Crystal & Symmetry & Theory & Result \\
\hline
rhombohedral Zr3Te3SeS & #166 & r2SCAN+rVV10 & magnetization M 0.00 Bohr magnetons per atom \\
tetragonal Li2SrSiS4 & #121 & GGA-PBE & ΔE_f -1.39 eV/atom \\
rhombohedral manganese tantalum oxide Mn5Ta2O12 & #148 & r²SCAN & ΔE_f -2.43 eV/atom \\
orthorhombic barium lanthanum vanadium oxide Ba2LaVO6 & #36 & r²SCAN & shear modulus G 27 GPa; Young's modulus of elasticity 70 GPa \\